DFT results

Formula; Case; Theory; Remark; Result
InGaZnO4 (amorphous, low density, 5.53 g/cm³); O atom (bonded to 5 Zn at 2.00 to 2.31 Å), undefected host, quenched structure no. 4; r2SCAN with semicore states; "such values missed their lab check; a learned potential made the glass"; C_Q (e²qQ/h) of ¹⁷O 2.77 MHz
amorphous oxide of Ga and Zn in the atomic ratio 1:1; "O atom (bonded to 1 Ga and 2 Zn; 3.48 Å from the defect) at an O vacancy holding one H (charge -1; as H on metal; the missing O was bonded to 2 Ga and 2 Zn; nearest metals Ga at 1.3 Å, Zn at 1.8 Å, Zn at 2.1 Å, Zn at 3.2 Å and Zn at 3.4 Å)"; HSE06 on r2SCAN geometries; "such values missed their lab check; a learned potential made the glass; metals trap two of the electrons, and in HSE06 such forms are almost never as stable as charge +1"; C_Q (e²qQ/h) of ¹⁷O 4.43 MHz
a-InGaZnO (In:Ga:Zn = 5:1:6); "O atom (bonded to 4 Zn; 2.61 Å from the defect) at an O vacancy (charge +2; the missing O was bonded to 1 In, 1 Ga and 2 Zn; nearest metals Zn at 2.0 Å, Ga at 2.1 Å, In at 2.3 Å, Zn at 2.8 Å and Zn at 3.0 Å)"; DFT-r2SCAN; "such values missed their lab check; a learned potential made the glass"; "C_Q (e²qQ/h) of ¹⁷O -2.06 MHz; asymmetry parameter η of the electric field gradient tensor 0.86"
amorphous In-Ga-Zn oxide (In:Ga:Zn = 1:3:2); "O atom (bonded to 1 In and 2 Ga; 3.84 Å from the defect) at an O vacancy (charge 0; the missing O was bonded to 1 In, 1 Ga and 1 Zn; nearest metals Zn at 1.7 Å, In at 2.0 Å, Ga at 2.6 Å, Zn at 3.2 Å and Ga at 3.6 Å)"; HSE06 on r2SCAN geometries; "such values missed their lab check; a learned potential made the glass"; C_Q (e²qQ/h) of ¹⁷O 2.21 MHz
a-InGaZnO (In:Ga:Zn = 1:1:2); "O atom (bonded to 3 In and 1 Zn; to 2 In and 2 Zn without the defect; 2.75 Å from the defect) at interstitial H (charge -1; as H on metal; nearest metals In at 1.8 Å, In at 2.0 Å, In at 2.9 Å, Zn at 3.0 Å and Zn at 3.0 Å)"; DFT-r2SCAN; "such values missed their lab check; a learned potential made the glass; usually not the lowest form at this charge; includes a lasting rearrangement of the glass"; "C_Q (e²qQ/h) of ¹⁷O -2.93 MHz; asymmetry parameter η of the electric field gradient tensor 0.80"
a-InGaZnO (In:Ga:Zn = 2:1:1); "O atom (bonded to 4 In; 2.69 Å from the defect) at an O vacancy holding one H (charge -1; as H on metal; the missing O was bonded to 1 In, 1 Ga and 1 Zn; nearest metals Zn at 1.9 Å, In at 2.2 Å, Ga at 2.4 Å, Ga at 3.0 Å and Ga at 3.4 Å)"; DFT-r2SCAN; "such values missed their lab check; a learned potential made the glass; metals trap two of the electrons, and in HSE06 such forms are almost never as stable as charge +1; includes a lasting rearrangement of the glass"; "C_Q (e²qQ/h) of ¹⁷O 2.12 MHz; asymmetry parameter η of the electric field gradient tensor 0.49"
amorphous Ga2O3; "O atom (bonded to 3 Ga; 3.89 Å from the defect) at an O vacancy (charge 0; the missing O was bonded to 2 Ga; nearest metals Ga at 1.3 Å, Ga at 1.6 Å, Ga at 3.0 Å, Ga at 3.5 Å and Ga at 3.7 Å)"; LAK on r2SCAN geometries; "such values missed their lab check; a learned potential made the glass; includes a lasting rearrangement of the glass"; C_Q (e²qQ/h) of ¹⁷O 4.77 MHz
amorphous oxide of In and Ga in the atomic ratio 1:1; O atom (bonded to 3 In and 1 Ga at 1.92 to 2.42 Å), undefected host, quenched structure no. 1; LAK on r2SCAN geometries; "such values missed their lab check; a learned potential made the glass"; C_Q (e²qQ/h) of ¹⁷O -3.60 MHz
a-InGaZnO (In:Ga:Zn = 3:1:2); "O atom (bonded to 3 In and 1 Zn; 3.88 Å from the defect) at interstitial H (charge -1; as a hydroxyl; nearest metals Zn at 2.3 Å, In at 2.4 Å, In at 2.7 Å, In at 2.8 Å and In at 3.0 Å)"; HSE06 on r2SCAN geometries; "such values missed their lab check; a learned potential made the glass; metals trap two of the electrons, and in HSE06 such forms are almost never as stable as charge +1; includes a lasting rearrangement of the glass"; C_Q (e²qQ/h) of ¹⁷O -2.17 MHz
a-InGaZnO (In:Ga:Zn = 1:2:1); "O atom (bonded to 1 Ga and 2 Zn; 2.50 Å from the defect) at an O vacancy holding two H (charge 0; as two H on metals; the missing O was bonded to 1 In, 2 Ga and 1 Zn; nearest metals Ga at 1.8 Å, Ga at 2.1 Å, In at 2.1 Å, Zn at 2.6 Å and Zn at 3.6 Å)"; LAK on r2SCAN geometries; "such values missed their lab check; a learned potential made the glass"; C_Q (e²qQ/h) of ¹⁷O 4.13 MHz
a-InGaZnO (In:Ga:Zn = 10:1:1); "O atom (bonded to 4 In; 3.39 Å from the defect) (the higher in coupling of 2 such) at an O vacancy (charge 0; the missing O was bonded to 3 In; nearest metals In at 1.7 Å, In at 2.1 Å, In at 2.1 Å, In at 3.1 Å and In at 3.6 Å)"; DFT-r2SCAN; "such values missed their lab check; a learned potential made the glass; the sign means little, as η is near 1"; "C_Q (e²qQ/h) of ¹⁷O -1.77 MHz; asymmetry parameter η of the electric field gradient tensor 0.98"
a-InGaZnO (In:Ga:Zn = 1:3:6); "O atom (bonded to 1 In, 1 Ga and 2 Zn; 2.48 Å from the defect) at interstitial H (charge +1; as a hydroxyl; nearest metals Ga at 2.4 Å, Zn at 2.4 Å, Ga at 2.6 Å, In at 2.9 Å and Ga at 3.1 Å)"; LAK on r2SCAN geometries; "such values missed their lab check; a learned potential made the glass"; C_Q (e²qQ/h) of ¹⁷O 2.52 MHz
a-InGaZnO (In:Ga:Zn = 2:2:1); "O atom (bonded to 2 In and 1 Zn; 2.97 Å from the defect) at interstitial H (charge -1; as H on metal; nearest metals In at 1.9 Å, In at 2.0 Å, Zn at 2.5 Å, Ga at 2.7 Å and Zn at 3.1 Å)"; DFT-r2SCAN; "such values missed their lab check; a learned potential made the glass; usually not the lowest form at this charge; includes a lasting rearrangement of the glass"; "C_Q (e²qQ/h) of ¹⁷O 4.93 MHz; asymmetry parameter η of the electric field gradient tensor 0.27"
amorphous In-Ga-Zn oxide (In:Ga:Zn = 4:2:3); "O atom (bonded to 1 In and 2 Ga; 3.01 Å from the defect) at an O vacancy (charge 0; the missing O was bonded to 1 In, 1 Ga and 1 Zn; nearest metals Ga at 1.6 Å, Zn at 1.7 Å, In at 2.3 Å, In at 3.0 Å and Zn at 3.1 Å)"; DFT-r2SCAN; "such values missed their lab check; a learned potential made the glass"; "C_Q (e²qQ/h) of ¹⁷O 5.29 MHz; asymmetry parameter η of the electric field gradient tensor 0.78"
a-InGaZnO (In:Ga:Zn = 1:1:4); "O atom (bonded to 3 Zn; to 1 In and 3 Zn without the defect; 1.59 Å from the defect) at interstitial H (charge -1; as a hydroxyl; nearest metals In at 2.5 Å, Zn at 2.7 Å, Zn at 2.7 Å, Zn at 2.7 Å and Zn at 2.7 Å)"; HSE06 on r2SCAN geometries; "such values missed their lab check; a learned potential made the glass; metals trap two of the electrons, and in HSE06 such forms are almost never as stable as charge +1; includes a lasting rearrangement of the glass"; C_Q (e²qQ/h) of ¹⁷O 2.93 MHz